crystal	case	method	remark	result
N on O's site near the interface of SiO2 on Si(001)	0.5 Å into the amorphous SiO2 from interface 2, at a site bonded to 2 Si	TASK	one site in one model; one charge is only metastable; the same calculation in HSE06 missed its lab check	ε(0/-1) − E_VBM, Si -0.05 eV
interstitial Si near the interface of HfO2/SiO2 on Si(001)	2.6 Å into the amorphous SiO2 from interface 1, the upper (001) face of Si against SiO2, bonded to 2 O at charge +2, bonded to 1 O + 2 Si at charge -2	DFT-r2SCAN	one site in one model; one charge is only metastable; includes a wider rearrangement of the stack; the defect moves or rebonds away from this site; not converged with the cell's size; the same calculation in HSE06 missed its lab check	ε(-1/-2) − E_VBM, Si 0.98 eV